DFT results

| crystal | symmetry | method | result |
|---|---|---|---|
| inverse perovskite Sr₃GeO | Pnma | DFT-HSE06 | computed least direct gap 0.75 eV |
| Sr3Ge4 | Cmcm | DFT-r2SCAN | density 4.57 g/cm³; energy above competing phases 63 meV/atom; cohesive energy 3.58 eV/atom; states at Fermi level 0.13 per eV per atom |